First-principles data

crystal	symmetry	case	theory	remark	result	experimental value
AgAu3Sn	Cm	-	PBEsol	-	bulk elastic modulus 129 GPa	-
CoNiCuIn	Pmmm	-	r²SCAN+rVV10	-	N(E) within ~0.4 eV of E_F 0.467 states/eV per atom; spin polarisation near the Fermi level -18.31 %; largest local spin magnetic moment μ_spin 1.752 Bohr magnetons	-
Au4Al2Sn3BiSb2	I-42m	-	HSE06	-	computed band gap E_g 0.00 eV	-
AuAs	Imma	on the lattice of AuP	LDA	-	N(E) within ~0.2 eV of E_F 0.036 states/eV per atom	-
K2NaP	F-43m	-	WC	-	formation energy per atom -0.23 eV/atom	-
CuNiGe3O8	Cm	-2.25% biaxial strain in the (100) plane	PBEsol+SOC	-	largest local spin magnetic moment μ_spin 1.572 Bohr magnetons; largest single-atom μ_orb (magnitude) 0.202 Bohr magnetons	-
CdAl2SeTe3	P1	+1.5% uniaxial strain along [010]	r²SCAN	-	min. optical phonon freq. at Γ (imag. as negative) 53.26 cm-1; mean high-frequency relative permittivity 6.665; n_avg (long-wavelength limit, mean over directions) 2.582	-
RhSn2	I4/mcm	+3% biaxial strain in the (110) plane, other dimensions held	MS-B86bl	-	N(E) within ~0.2 eV of E_F 0.430 states/eV per atom; strain energy E_s 28.89 meV per atom; mean biaxial stress (tension positive) 7.236 GPa	-
NaGaIn2I6	R-3	-	LDA	-	cell volume per atom 35.1 Å³ per atom	-
Sr2CdSb2	Cmc2_1	-	HSE06	-	min. optical phonon freq. at Γ (imag. as negative) 52.22 cm-1	-
HfSTe	C2/m	-	SevenNet-l3i5 (machine-learned potential)	doubtful: it includes the strain energy of another functional's geometry	formation energy per atom -1.19 eV/atom	-
TaV3Ga4	Cm	-	r²SCAN	doubtful: the cells may differ in a second way, such as a distortion that only some of them made, so their differences needn't come from the stated change	Γ-point frequency of the computational cell's topmost phonon branch 298.3 cm-1	-
CoRhAs2	Pmn2_1	-	HISS+SOC	-	N(E) within ~0.4 eV of E_F 0.305 states/eV per atom; ΔH_mix relative to RhAs (Pnma) and CoAs (Pnma) 46.33 meV per atom	-
SnCl3Br	Pmn2_1	-	PET-OMat-S+D3(BJ) (machine-learned potential)	-	min. optical phonon freq. at Γ (imag. as negative) 20.20 cm-1	-
Mg3Sb2O8	R-3m	-	r²SCAN+rVV10	-	formation energy per atom -2.15 eV/atom	-
moganite (silica)	-	+1% biaxial strain in the (010) plane	PBEsol	-	min. optical phonon freq. at Γ (imag. as negative) 52.92 cm-1; mean high-frequency relative permittivity 2.432; n_avg (long-wavelength limit, mean over directions) 1.560	unstrained SiO2 (amorphous): electronic permittivity = 2.13, refractive index = 1.46 (infrared)